Computed values

At the PBE0-D3(BJ)/SMD//B3LYP-D4 with no outer waters level, the aqueous conversion of [In(NO3)(OH)(H2O)4]⁺ (octahedral, singlet, ligand bound by 1 O) to [In(NO3)(OH)(H2O)3]⁺ (octahedral, singlet, ligand bound by 2 O) (balanced by liquid water; ligand, in any protonation state: nitrate) (remark: not checked against measurements) shows a standard ΔG at 25 °C of 6.8 kJ mol⁻¹.
According to ωB97M-V/SMD//B3LYP-D4 with no outer waters, the aqueous conversion of [In(HSO4)(H2O)5]²⁺ (octahedral, singlet, ligand bound by 1 sulfuryl O, protonated at sulfuryl O) to [In(HSO4)(H2O)6]²⁺ (capped trigonal prismatic, singlet, ligand bound by 1 sulfuryl O, protonated at sulfuryl O) (balanced by liquid water; ligand, in any protonation state: sulfate) (remark: not checked against measurements) has a standard ΔG at 25 °C of 15.8 kJ mol⁻¹.
At the ωB97M-V/SMD//B3LYP-D4 with 12 explicit outer waters and a learned potential's vibrations level, the aqueous conversion of [SiO(OH)3]⁻ (tetrahedral, singlet) to [Si(OH)5]⁻ (trigonal bipyramidal, singlet) (water gained or lost referenced to the liquid) (remark: not checked against measurements; unsure by about 10 kJ/mol) shows a standard ΔG at 25 °C of 39.0 kJ mol⁻¹.
According to r2SCAN-D4/SMD//B3LYP-D4 with no outer waters, the aqueous conversion of [Sn(NH3)2(H2O)2]²⁺ (distorted seesaw, singlet) to [Sn(NH3)2(H2O)]²⁺ (trigonal pyramidal, singlet) (balanced by liquid water) (remark: not checked against measurements) has a standard ΔG at 25 °C of 10.7 kJ mol⁻¹.
At the LC-ωPBE-D3(BJ)/SMD//B3LYP-D4 with no outer waters level, the aqueous conversion of [VOCl(H2O)4]⁺ (distorted octahedral, doublet) to [VOCl(H2O)3]⁺ (square pyramidal, doublet) (water gained or lost referenced to the liquid) (remark: not checked against measurements) shows a standard ΔG at 25 °C of 9.1 kJ mol⁻¹.
At the LC-ωPBE-D3(BJ)/SMD//B3LYP-D4 with no outer waters level, the aqueous conversion of [TiO(H3SiO4)2(H2O)3] (distorted octahedral, singlet, ligand bound by 2 O, protonated at O ×6) to [Ti(H3SiO4)2(OH)2(H2O)] (trigonal bipyramidal, singlet, ligand bound by 2 O, protonated at O ×6) (balanced by liquid water; ligand, in any protonation state: silicate) (remark: not checked against measurements) shows a standard ΔG at 25 °C of -13.1 kJ mol⁻¹.
At the ωB97M-V/SMD//B3LYP-D4 with 12 explicit outer waters and a learned potential's vibrations level, the aqueous conversion of [Zn(C2H2O2S)(H2O)4] (octahedral, singlet, ligand bound by 1 carboxyl O and 1 thiol S) to [Zn(C2H2O2S)(H2O)3] (trigonal bipyramidal, singlet, ligand bound by 1 carboxyl O and 1 thiol S) (balanced by liquid water; ligand, in any protonation state: thioglycolate) (remark: not checked against measurements; unsure by about 10 kJ/mol) shows a standard ΔG at 25 °C of 0.0 kJ mol⁻¹.
At the ωB97M-V/SMD//B3LYP-D4 with 12 explicit outer waters and a learned potential's vibrations level, the aqueous conversion of [Pb(OH)(H2O)4]⁺ (square pyramidal, singlet) to [Pb(OH)(H2O)3]⁺ (seesaw, singlet) (water gained or lost referenced to the liquid) (remark: not checked against measurements; unsure by about 10 kJ/mol) shows a standard ΔG at 25 °C of 4.0 kJ mol⁻¹.
At the LC-ωPBE-D3(BJ)/SMD//B3LYP-D4 with no outer waters level, the aqueous conversion of [Sb(NH2OH)(OH)3] (seesaw, singlet, ligand bound by 1 amine N, protonated at O on N) to [Sb(NH2O)(OH)2(H2O)] (seesaw, singlet, ligand bound by 1 O on N) (balanced by liquid water; ligand, in any protonation state: hydroxylamine) (remark: not checked against measurements) shows a standard ΔG at 25 °C of 9.8 kJ mol⁻¹.
At the r2SCAN-D4/SMD//B3LYP-D4 with no outer waters level, the aqueous conversion of [TeO2(OH)4]²⁻ (octahedral, singlet) to [TeO4]²⁻ (tetrahedral, singlet) (water gained or lost referenced to the liquid) (remark: not checked against measurements) shows a standard ΔG at 25 °C of -2.2 kJ mol⁻¹.
According to r2SCAN-D4/SMD//B3LYP-D4 with no outer waters, the aqueous conversion of [Zn(C2H7NO)(OH)(H2O)]⁺ (distorted tetrahedral, singlet, ligand bound by 1 alcohol OH and 1 amine N, protonated at coordinated alcohol O) to [Zn(C2H7NO)(OH)(H2O)2]⁺ (tetrahedral, singlet, ligand bound by 1 amine N, protonated at alcohol O) (balanced by liquid water; ligand, in any protonation state: ethanolamine) (remark: not checked against measurements) has a standard ΔG at 25 °C of 6.9 kJ mol⁻¹.
At the ωB97M-V/SMD//B3LYP-D4 with 12 explicit outer waters and a learned potential's vibrations level, the aqueous conversion of [Co(C4H5O6)(H2O)4]⁺ (octahedral, quartet, ligand bound by 1 alcohol OH and 1 carboxyl O, protonated at alcohol O, carboxyl O and coordinated alcohol O) to [Co(C4H5O6)(H2O)5]⁺ (octahedral, quartet, ligand bound by 1 carboxyl O, protonated at alcohol O ×2 and carboxyl O) (balanced by liquid water; ligand, in any protonation state: L-tartrate) (remark: not checked against measurements; unsure by about 10 kJ/mol) shows a standard ΔG at 25 °C of 18.0 kJ mol⁻¹.
At the LC-ωPBE-D3(BJ)/SMD//B3LYP-D4 with no outer waters level, the aqueous conversion of [Au(C2H4NO2)(H2O)] (linear, singlet, ligand bound by 1 amine N) to [Au(C2H5NO2)(OH)] (linear, singlet, ligand bound by 1 amine N, protonated at carboxyl O) (balanced by liquid water; ligand, in any protonation state: glycinate) (remark: not checked against measurements) shows a standard ΔG at 25 °C of 0.9 kJ mol⁻¹.
According to LC-ωPBE-D3(BJ)/SMD//B3LYP-D4 with no outer waters, the aqueous conversion of [Hg(OH)2(H2O)] (T-shaped, singlet) to [Hg(OH)2] (linear, singlet) (water gained or lost referenced to the liquid) (remark: not checked against measurements) has a standard ΔG at 25 °C of -11.3 kJ mol⁻¹.
According to PBE0-D3(BJ)/SMD//B3LYP-D4 with no outer waters, the aqueous conversion of [La(OH)2(H2O)5]⁺ (distorted pentagonal bipyramidal, singlet) to [La(OH)2(H2O)3]⁺ (square pyramidal, singlet) (water gained or lost referenced to the liquid) (remark: not checked against measurements) has a standard ΔG at 25 °C of -15.7 kJ mol⁻¹.
At the ωB97M-V/SMD//B3LYP-D4 with 12 explicit outer waters and a learned potential's vibrations level, the aqueous conversion of [Au(C2O4)(OH)(H2O)] (square planar, singlet, ligand bound by 2 carboxyl O) to [Au(C2HO4)(OH)2(H2O)] (square planar, singlet, ligand bound by 1 carboxyl O, protonated at carboxyl O) (balanced by liquid water; ligand, in any protonation state: oxalate) (remark: not checked against measurements; unsure by about 10 kJ/mol) shows a standard ΔG at 25 °C of 35.0 kJ mol⁻¹.
According to PBE0-D3(BJ)/SMD//B3LYP-D4 with no outer waters, the aqueous conversion of [Cu(C3H6NO2)(H2O)4]⁺ (octahedral, doublet, ligand bound by 1 amine N and 1 carboxyl O) to [Cu(C3H6NO2)(H2O)2]⁺ (square planar, doublet, ligand bound by 1 amine N and 1 carboxyl O) (balanced by liquid water; ligand, in any protonation state: L-alaninate) (remark: not checked against measurements) has a standard ΔG at 25 °C of 1.9 kJ mol⁻¹.
At the r2SCAN-D4/SMD//B3LYP-D4 with no outer waters level, the aqueous conversion of [MoO2(H2PO4)2(H2O)2] (distorted octahedral, singlet, ligand bound by 2 phosphoryl O, protonated at phosphoryl O ×4) to [MoO2(H2PO4)2(H2O)] (octahedral, singlet, ligand bound by 3 phosphoryl O, protonated at phosphoryl O ×4) (balanced by liquid water; ligand, in any protonation state: phosphate) (remark: not checked against measurements) shows a standard ΔG at 25 °C of 8.5 kJ mol⁻¹.
At the ωB97M-V/SMD//B3LYP-D4 with 12 explicit outer waters and a learned potential's vibrations level, the aqueous conversion of [Ce(HO2)2(OH)(H2O)3] (capped trigonal prismatic, doublet, ligand bound by 2 O and 1 OH, protonated at O and coordinated O) to [Ce(HO2)2(OH)(H2O)4] (square antiprismatic, doublet, ligand bound by 2 O and 1 OH, protonated at O and coordinated O) (balanced by liquid water; ligand, in any protonation state: peroxide) (remark: not checked against measurements; unsure by about 10 kJ/mol) shows a standard ΔG at 25 °C of 11.0 kJ mol⁻¹.
According to ωB97M-V/SMD//B3LYP-D4 with no outer waters, the aqueous conversion of [Zn(NH3)(H2O)5]²⁺ (octahedral, singlet) to [Zn(NH3)(H2O)4]²⁺ (trigonal bipyramidal, singlet) (water gained or lost referenced to the liquid) (remark: not checked against measurements) has a standard ΔG at 25 °C of 8.1 kJ mol⁻¹.
At the ωB97M-V/SMD//B3LYP-D4 with no outer waters level, the aqueous conversion of [Hf(O2)(OH)4(H2O)]²⁻ (distorted pentagonal bipyramidal, singlet, ligand bound by 2 O) to [Hf(O2)(OH)4]²⁻ (trigonal prismatic, singlet, ligand bound by 2 O) (balanced by liquid water; ligand, in any protonation state: peroxide) (remark: not checked against measurements) shows a standard ΔG at 25 °C of -5.8 kJ mol⁻¹.
According to ωB97M-V/SMD//B3LYP-D4 with 12 explicit outer waters and a learned potential's vibrations, the aqueous conversion of [Zr(CHO2)(OH)3(H2O)2] (octahedral, singlet, ligand bound by 1 carboxyl O) to [Zr(CHO2)(OH)3(H2O)3] (pentagonal bipyramidal, singlet, ligand bound by 1 carboxyl O) (balanced by liquid water; ligand, in any protonation state: formate) (remark: not checked against measurements; unsure by about 10 kJ/mol) has a standard ΔG at 25 °C of 18.0 kJ mol⁻¹.
According to r2SCAN-D4/SMD//B3LYP-D4 with no outer waters, the aqueous conversion of [Fe(C3H4N2)(OH)(H2O)4]⁺ (octahedral, quintet, ligand bound by 1 ring N, protonated at ring N) to [Fe(C3H4N2)(OH)(H2O)3]⁺ (trigonal bipyramidal, quintet, ligand bound by 1 ring N, protonated at ring N) (balanced by liquid water; ligand, in any protonation state: imidazole) (remark: not checked against measurements) has a standard ΔG at 25 °C of -6.9 kJ mol⁻¹.
According to r2SCAN-D4/SMD//B3LYP-D4 with no outer waters, the aqueous conversion of [BiF4(H2O)]⁻ (distorted square pyramidal, singlet) to [BiF4]⁻ (seesaw, singlet) (water gained or lost referenced to the liquid) (remark: not checked against measurements) has a standard ΔG at 25 °C of -4.3 kJ mol⁻¹.